DFT results

oxygen atom at a regular site near the amorphous Al2O3/amorphous InGaZn4O7 interface, 1.9 Å into the amorphous Al2O3 from interface 1, total charge +1, reaction: O-H → H on another O, sought towards the channel's middle
functional: r2SCAN
remark: one path at one site in one model; the products have a lower arrangement; only H's modes are counted; not checked against measurements
zero-point correction to the forward barrier (with hydrogen): -0.120 eV
zero-point correction to the forward barrier (with deuterium): -0.085 eV
zero-point correction to the reverse barrier (with hydrogen): -0.116 eV
zero-point correction to the reverse barrier (with deuterium): -0.082 eV
zero-point correction to the reaction energy (with hydrogen): -0.004 eV
zero-point correction to the reaction energy (with deuterium): -0.003 eV

O vacancy near the a-Al2O3/ZnO(11-20) interface, 0.5 Å into the amorphous Al2O3 from interface 1, total charge +1, reaction: H in the O vacancy → the vacancy + H on a nearby anion
functional: r2SCAN
remark: one path at one site in one model; only H's modes are counted; not checked against measurements
zero-point correction to the forward barrier (with hydrogen): -0.070 eV
zero-point correction to the forward barrier (with deuterium): -0.049 eV
zero-point correction to the reverse barrier (with hydrogen): -0.174 eV
zero-point correction to the reverse barrier (with deuterium): -0.123 eV
zero-point correction to the reaction energy (with hydrogen): 0.104 eV
zero-point correction to the reaction energy (with deuterium): 0.074 eV

oxygen atom at a regular site near the amorphous HfO2/amorphous InGaZn4O7 interface, 2.9 Å into the amorphous InGaZn4O7 from interface 2, total charge +1, reaction: O-H → H on another O, sought towards the channel's middle
functional: r2SCAN
remark: one path at one site in one model; the reactants have a lower arrangement; only H's modes are counted; not checked against measurements
zero-point correction to the forward barrier (with hydrogen): -0.149 eV
zero-point correction to the forward barrier (with deuterium): -0.105 eV
zero-point correction to the reverse barrier (with hydrogen): -0.145 eV
zero-point correction to the reverse barrier (with deuterium): -0.103 eV
zero-point correction to the reaction energy (with hydrogen): -0.004 eV
zero-point correction to the reaction energy (with deuterium): -0.003 eV

ordinary Ga–O bond in the vicinity of the interface of amorphous Al2O3 on amorphous InGaZnO4, 2.3 Å into the amorphous InGaZnO4 from interface 1, total charge 0, reaction: among the atoms of Ga-O + H2, a step that breaks Ga-O, In-O, In-O, In-O, Zn-O, Zn-O, Zn-O, O-Al and H-H and forms In-O, In-O, Zn-O, Zn-H, Zn-O, O-H and O-Al
functional: r2SCAN
remark: one path at one site in one model; a more direct path may be much lower; may include a change elsewhere in the stack; only H's modes are counted; not checked against measurements
zero-point correction to the forward barrier (with hydrogen): -0.065 eV
zero-point correction to the forward barrier (with deuterium): -0.046 eV
zero-point correction to the reverse barrier (with hydrogen): -0.118 eV
zero-point correction to the reverse barrier (with deuterium): -0.084 eV
zero-point correction to the reaction energy (with hydrogen): 0.053 eV
zero-point correction to the reaction energy (with deuterium): 0.038 eV

O-vacancy defect near the interface of an amorphous HfO2 film on amorphous InGaZnO4, 0.0 Å into the amorphous HfO2 from interface 1, total charge +1, reaction: H in the O vacancy → the vacancy + H on a nearby anion
functional: r2SCAN
remark: one path at one site in one model; an end point may not be fully relaxed; may include a change elsewhere in the stack; more than one step, with one saddle converged; the path dips below its start; only H's modes are counted; not checked against measurements
zero-point correction to the forward barrier (with hydrogen): -0.056 eV
zero-point correction to the forward barrier (with deuterium): -0.039 eV
zero-point correction to the reverse barrier (with hydrogen): -0.185 eV
zero-point correction to the reverse barrier (with deuterium): -0.131 eV
zero-point correction to the reaction energy (with hydrogen): 0.129 eV
zero-point correction to the reaction energy (with deuterium): 0.092 eV

ordinary Ga–O bond in the vicinity of the interface of amorphous HfO2 on amorphous InGa3Zn2O8, 2.2 Å into the amorphous InGa3Zn2O8 from interface 1, total charge 0, reaction: Ga-O + NH3 → Ga-NH2 + H-O
functional: r2SCAN
remark: one path at one site in one model; more than one step, with one saddle converged; the products have a lower arrangement; only H's modes are counted, with one too many at the saddle; not checked against measurements
zero-point correction to the forward barrier (with hydrogen): -0.022 eV
zero-point correction to the forward barrier (with deuterium): -0.016 eV
zero-point correction to the reverse barrier (with hydrogen): 0.000 eV
zero-point correction to the reverse barrier (with deuterium): 0.000 eV
zero-point correction to the reaction energy (with hydrogen): -0.022 eV
zero-point correction to the reaction energy (with deuterium): -0.016 eV

Si4O5N2 on Si(001), Si dangling bond (backed by three Si, a model of the Pb1 centre) near the interface, 1.0 Å into the Si from interface 2, total charge 0, reaction: Si• + H2O → Si-OH + H
functional: r2SCAN
remark: one path at one site in one model; the bonds that change differ from those named; the released atom ends up bonded, not free; only H's modes are counted; not checked against measurements
zero-point correction to the forward barrier (with hydrogen): -0.210 eV
zero-point correction to the forward barrier (with deuterium): -0.149 eV
zero-point correction to the reverse barrier (with hydrogen): -0.090 eV
zero-point correction to the reverse barrier (with deuterium): -0.064 eV
zero-point correction to the reaction energy (with hydrogen): -0.120 eV
zero-point correction to the reaction energy (with deuterium): -0.085 eV

dangling bond on a silicon atom with two Si and one O nearest neighbors, in the vicinity of the HfO2/Si(001) interface, 0.4 Å into the Si from interface 1, the upper (001) face of Si against HfO2, total charge 0, reaction: Si• + H2 → Si-H + H
functional: r2SCAN
remark: one path at one site in one model; the released atom ends up bonded, not free; only H's modes are counted, with one too many at the saddle; the same calculation in HSE06 missed its lab check
zero-point correction to the forward barrier (with hydrogen): -0.125 eV
zero-point correction to the forward barrier (with deuterium): -0.089 eV
zero-point correction to the reverse barrier (with hydrogen): -0.165 eV
zero-point correction to the reverse barrier (with deuterium): -0.117 eV
zero-point correction to the reaction energy (with hydrogen): 0.040 eV
zero-point correction to the reaction energy (with deuterium): 0.028 eV

O-vacancy defect near the interface of an amorphous HfO2 film on amorphous SiO2, 0.3 Å into the amorphous HfO2 from interface 1, total charge 0, reaction: the O vacancy + H2 → 2 H on its cations
functional: r2SCAN
remark: one path at one site in one model; the H2 is bound to the site; the reactants have a lower arrangement; only H's modes are counted; not checked against measurements
zero-point correction to the forward barrier (with hydrogen): -0.080 eV
zero-point correction to the forward barrier (with deuterium): -0.056 eV
zero-point correction to the reverse barrier (with hydrogen): -0.072 eV
zero-point correction to the reverse barrier (with deuterium): -0.051 eV
zero-point correction to the reaction energy (with hydrogen): -0.007 eV
zero-point correction to the reaction energy (with deuterium): -0.005 eV

Si dangling bond (backed by three N) near the interface of SiO2 on Si3N4, 2.0 Å into the amorphous Si3N4 from interface 1, total charge 0, reaction: Si-H → bare Si + H on a nearby anion
functional: r2SCAN
remark: one path at one site in one model; the products have a lower arrangement; only H's modes are counted; not checked against measurements
zero-point correction to the forward barrier (with hydrogen): -0.068 eV
zero-point correction to the forward barrier (with deuterium): -0.048 eV
zero-point correction to the reverse barrier (with hydrogen): -0.150 eV
zero-point correction to the reverse barrier (with deuterium): -0.106 eV
zero-point correction to the reaction energy (with hydrogen): 0.083 eV
zero-point correction to the reaction energy (with deuterium): 0.059 eV

ordinary Al–O bond in the vicinity of the interface of amorphous Al2O3 on amorphous In3GaZn2O8, 0.0 Å into the amorphous Al2O3 from interface 1, total charge 0, reaction: among the atoms of Al-O + H2, a step that breaks In-O, In-O, Zn-O, O-Al, O-Al, Al-O and H-H and forms Ga-H, Ga-O, In-H, Zn-O, Zn-O, O-Al, O-H and Al-O
functional: r2SCAN
remark: one path at one site in one model; a more direct path may be much lower; may include a change elsewhere in the stack; only H's modes are counted, with one too many at the saddle; not checked against measurements
zero-point correction to the forward barrier (with hydrogen): 0.072 eV
zero-point correction to the forward barrier (with deuterium): 0.051 eV
zero-point correction to the reverse barrier (with hydrogen): 0.007 eV
zero-point correction to the reverse barrier (with deuterium): 0.005 eV
zero-point correction to the reaction energy (with hydrogen): 0.065 eV
zero-point correction to the reaction energy (with deuterium): 0.046 eV

dangling bond on a silicon atom with two Si and one O nearest neighbors, in the vicinity of the Al2O3/Si(001) interface, 0.6 Å into the Si from interface 2, the lower (001) face of Si against Al2O3, total charge 0, reaction: Si• + H2O → Si-OH + H
functional: r2SCAN
remark: one path at one site in one model; a route with other bond changes is lower; the released atom ends up bonded, not free; only H's modes are counted; not checked against measurements
zero-point correction to the forward barrier (with hydrogen): -0.215 eV
zero-point correction to the forward barrier (with deuterium): -0.152 eV
zero-point correction to the reverse barrier (with hydrogen): -0.118 eV
zero-point correction to the reverse barrier (with deuterium): -0.083 eV
zero-point correction to the reaction energy (with hydrogen): -0.098 eV
zero-point correction to the reaction energy (with deuterium): -0.069 eV

dangling bond on a germanium atom with two Ge and one O nearest neighbors, in the vicinity of the GeO2/Ge(001) interface, 0.9 Å into the Ge from interface 1, total charge 0, reaction: Ge-H + H′2 → Ge-H′ + HH′
functional: r2SCAN
remark: one path at one site in one model; an end point may not be fully relaxed; more than one step, with one saddle converged; the path dips below its end; only H's modes are counted; not checked against measurements
zero-point correction to the forward barrier (with hydrogen): -0.050 eV
zero-point correction to the forward barrier (with deuterium): -0.036 eV
zero-point correction to the reverse barrier (with hydrogen): -0.040 eV
zero-point correction to the reverse barrier (with deuterium): -0.028 eV
zero-point correction to the reaction energy (with hydrogen): -0.011 eV
zero-point correction to the reaction energy (with deuterium): -0.008 eV

regular indium–oxygen bond near the interface of amorphous SiO2 deposited on amorphous InGaZnO4 (model 2), 0.4 Å into the amorphous SiO2 from interface 1, total charge 0, reaction: among the atoms of In-O + H2, a step that breaks H-H and forms In-H and O-H
functional: r2SCAN
remark: one path at one site in one model; a more direct path may be much lower; only H's modes are counted; not checked against measurements
zero-point correction to the forward barrier (with hydrogen): -0.006 eV
zero-point correction to the forward barrier (with deuterium): -0.004 eV
zero-point correction to the reverse barrier (with hydrogen): -0.144 eV
zero-point correction to the reverse barrier (with deuterium): -0.102 eV
zero-point correction to the reaction energy (with hydrogen): 0.137 eV
zero-point correction to the reaction energy (with deuterium): 0.097 eV

an O dangling bond (backed by one Si) near the interface of SiO2 on Si(001), 3.8 Å into the amorphous SiO2 from interface 1, total charge 0, reaction: O-H + H′2 → O-H′ + HH′
functional: r2SCAN
remark: one path at one site in one model; the reactants have a lower arrangement; only H's modes are counted; the same calculation in HSE06 missed its lab check
zero-point correction to the forward barrier (with hydrogen): -0.056 eV
zero-point correction to the forward barrier (with deuterium): -0.040 eV
zero-point correction to the reverse barrier (with hydrogen): -0.029 eV
zero-point correction to the reverse barrier (with deuterium): -0.021 eV
zero-point correction to the reaction energy (with hydrogen): -0.027 eV
zero-point correction to the reaction energy (with deuterium): -0.019 eV

•N≡Ga3 center near the Si3N4 interface with polar GaN surfaces, 0.9 Å into the GaN from interface 2, the N face, (000-1), of GaN against Si3N4, total charge 0, reaction: N-H → bare N + H on a nearby anion
functional: r2SCAN
remark: one path at one site in one model; only H's modes are counted; not checked against measurements
zero-point correction to the forward barrier (with hydrogen): -0.147 eV
zero-point correction to the forward barrier (with deuterium): -0.104 eV
zero-point correction to the reverse barrier (with hydrogen): -0.136 eV
zero-point correction to the reverse barrier (with deuterium): -0.096 eV
zero-point correction to the reaction energy (with hydrogen): -0.011 eV
zero-point correction to the reaction energy (with deuterium): -0.008 eV